DFT (r2SCAN) gives the (11-20) surface of Nd3FeGaSe7 [P63] (ending in Nd over Nd and Se, from the bulk band edges) (remark: 4f levels left out) an ionisation energy of 3.65 eV. DFT (r2SCAN) predicts that the (100) surface of Cr4GeS8 [#216] (terminated by 2 S over 2 S and 2 Cr, from the bulk band edges) has an ionisation energy of 5.76 eV. hybrid DFT (HSE06) gives the (010) surface of α-Mg2V2O7 (terminated by O (out of MgO5) over V, O, MgO4 (out of MgO5) and Mg, from the bulk band edges) an ionisation energy of 9.35 eV. hybrid DFT (HSE06) gives the (010) surface of CsSmZnTe3 [Cmcm] (ending in Cs over 2 Te, from the bulk band edges) (remark: 4f levels left out) an ionisation energy of 3.18 eV. DFT (r2SCAN) predicts that the (0001) surface of ordered Ga0.25Al1.75O3 [#148] (terminated by GaAl3 over 12 O, from the bulk band edges) has an ionisation energy of 6.78 eV. DFT (r2SCAN) gives the (110) surface of Cu2MoO4 [#70] (terminated by O over Cu2MoO2, from the bulk band edges) an ionisation energy of 5.85 eV. hybrid DFT (HSE06) gives the (001) surface of La(H2PO2)3 [#2] (terminated by O over H2P and H, from the bulk band edges) an ionisation energy of 8.03 eV. DFT (r2SCAN) predicts that the (01-12) surface of Ba3Ta2O8 [R-3m] (ending in O over Ba, from the bulk band edges) has an ionisation energy of 5.79 eV. DFT (r2SCAN) predicts that the (110) surface of cubic Y2O3 [Ia-3] (ending in YO2 over O, 2 Y, O, YO2 and YO3, from the bulk band edges) has an ionisation energy of 5.30 eV. hybrid DFT (HSE06) gives the (110) surface of Ag2Al2Te3S [C2] (ending in Te over Al, Te and Al, from the bulk band edges) an ionisation energy of 5.98 eV. hybrid DFT (HSE06) predicts that the (110) surface of AgMg2AlTe4 [I-42m] (ending in Te over 2 Mg, from the bulk band edges) has an ionisation energy of 6.05 eV. hybrid DFT (HSE06) gives the (001) surface of BaZnP2O7 [P-1] (ending in BaO over 2 O, from the bulk band edges) an ionisation energy of 7.05 eV. hybrid DFT (HSE06) predicts that the (001) surface of RbCr3S5 [#12] (terminated by half a plane of Cr over S, from the bulk band edges) has an ionisation energy of 4.79 eV. DFT (r2SCAN) gives the (110) surface of Ag2BeSiS4 [#82] (terminated by half a plane of AgBe over S, from the bulk band edges) an ionisation energy of 5.98 eV. hybrid DFT (HSE06) gives the (001) surface of CsLa2CuSe4 [#63] (terminated by half a plane of CsCuSe over Se, from the bulk band edges) an ionisation energy of 4.99 eV. r²SCAN+rVV10 predicts that the (010) surface of MgHg2Te3 [#9] (terminated by MgHgTe2 over MgHgTe2, from the bulk band edges) has an ionisation energy of 5.42 eV. DFT (r2SCAN) predicts that the (100) surface of Bi6MgNb3O18 [#1] (terminated by O over Bi, from the bulk band edges) has an ionisation energy of 5.81 eV. hybrid DFT (HSE06) predicts that the (20-1) surface of SiSeS [#12] (terminated by S over Se, from the bulk band edges) has an ionisation energy of 6.54 eV. hybrid DFT (HSE06) predicts that the (100) surface of Zr6O11 [#25] (terminated by Zr2O4 (out of Zr3O6) over Zr3O5, from the bulk band edges) has an ionisation energy of 3.12 eV. hybrid DFT (HSE06) predicts that the (001) surface of monoclinic MnV2O6 (terminated by O over V, from the bulk band edges) has an ionisation energy of 6.33 eV. DFT (r2SCAN) predicts that the (102) surface of ordered Hf0.5Zr0.5O2 [#4] (terminated by ZrO over HfO, from the bulk band edges) has an ionisation energy of 6.88 eV. hybrid DFT (HSE06) predicts that the (100) surface of ordered Mg0.75Hg0.25Se [#215] (terminated by Hg (out of MgHg) over 2 Se, from the bulk band edges) has an ionisation energy of 6.53 eV. hybrid DFT (HSE06) predicts that the (110) surface of cubic Mg3P2 (terminated by Mg3P over 2 P, from the bulk band edges) has an ionisation energy of 5.44 eV. DFT (r2SCAN) gives the (010) surface of DyP5 [#11] (terminated by P over P and P, from the bulk band edges) (remark: 4f levels left out) an ionisation energy of 5.37 eV.